Formula  Symmetry  Functional  Anisotropic Eliashberg Tc [K]
Nb2Ta  I4/mmm, No. 139  anisotropic Eliashberg theory in PBEsol  11.3